DFT (r2SCAN) run on Ga3PAs2 (010) (space group #44), 11.8 Å film finished: mean distance to the nearest neighbour = 2.384 Å, distance between the film's outermost nuclei = 10.36 Å, shortest distance between two atoms = 2.332 Å
r2SCAN+rVV10 run on GeSb2SeTe3 (space group R3m), sheet, 1 layer (remark: doubtful) finished: ionization energy = 4.52 eV
PET-MAD-S 1.6 (machine-learned potential) run on β-molybdenum disilicide, Ta(Mo) center, 1 in 9 finished: substitution energy = 0.26 eV
DFT-PBEsol run on Nb3Zr2Si2N3 (space group #8) finished: volume = 13.5 Å³/atom
DFT (LDA) run on platinum palladium germanide PtPdGe2 (space group #11), (010) surface plane, 5.5 Å film finished: work function = 4.85 eV
DFT-PBE run on tin silicide SnSi3 (space group #42), (010) surface plane, 9.7 Å film, hydrogen-capped finished: distance between the film's outermost nuclei other than H = 8.366 Å, shortest distance between two atoms other than H = 2.370 Å
DFT (r2SCAN) run on diamond (carbon) finished: lattice constant a = 3.560 Å, density = 3.536 g/cm³, mean distance to the nearest neighbour = 1.542 Å, mean distance from C to its 4 nearest neighbours = 1.542 Å; vs experiment: a = 3.57 Å (diamond, natural diamond), density = 3.51 g/cm³ (diamond, type IIa)
r2SCAN+rVV10 run on SnO (space group Pmn21), sheet, 2 layers finished: ionization energy = 5.47 eV; vs experiment: SnO (P4/nmm): ionisation energy = 4.65 eV (film, p-type, measured in air, photoelectron spectroscopy in air)
PBE+D3(BJ) run on bulk Janus 3R-MoSSe, Cl(Se) center, 14.3% Cl finished: lattice constant a = 3.199 Å, lattice constant c = 18.43 Å, mean distance from the doped site to its 3 nearest neighbours = 2.491 Å, change in volume per atom = -0.868 %
DFT-PBE run on diamond-cubic germanium (110) (space group #227), 10.0 Å film, hydrogen-capped finished: electron affinity = 3.79 eV
r2SCAN+rVV10 run on WSeTe, two-dimensional (2D) nanosheet, under +1.2% of biaxial strain in its plane (remark: doubtful) finished: ionization energy = 5.55 eV
DFT-PBE run on titanium orthosilicate (space group #5), N(O) center (site 1 of 2), under +0.5% of biaxial strain in the (110) plane ({100} on the underlying cubic axes), 4.17% N finished: lattice constant a = 7.909 Å, lattice constant b = 7.991 Å, lattice constant c = 5.619 Å, mean distance from the doped site to its 2 nearest neighbours = 1.796 Å, change in volume per atom = 0.226 %
PET-OMat-S (machine-learned potential) run on Al2InGaSe4 (space group I222) finished: highest zone-centre vibration of the computed cell = 358.5 cm⁻¹
DFT (r2SCAN) run on InGaAlAs3 (space group Cm), (010) surface, 8.2 Å film finished: electron affinity = 3.95 eV
B3LYP run on In2Ba3O5F2 (space group #139), Ti(In) center, 1 in 4 (remark: doubtful) finished: net spin moment of the cell = 0.500 μB, largest spin moment on one atom = 0.104 μB
RPBE run on AuCu3Sn4 (space group C2/m), (010) surface, 8.4 Å film finished: work function = 4.23 eV